Computed values

crystal  system  theory  remark  ⁶⁷Zn quadrupole coupling constant (C_Q) [MHz]  quadrupole asymmetry parameter η
amorphous InGaZnO4 with a low mass density of 5.53 g cm⁻³  Zn atom (bonded to 3 O and 1 H; to 4 O without the defect; 1.88 Å from the defect) at an O vacancy holding two H (charge 0; as two H on metals; the missing O was bonded to 2 In and 2 Zn; nearest metals In at 2.0 Å, Zn at 2.2 Å, In at 2.3 Å, Zn at 2.5 Å and Zn at 3.5 Å)  r2SCAN  such values missed their lab check; a learned potential made the glass  34.2  0.78